Calculated properties

Nb substituting for Zr in Hf2ZrC2 (R-3m, #166) (1-in-7 replacement) was studied in PET-MAD-S 1.6 (machine-learned potential), where its ΔE_sub equals 0.48 eV.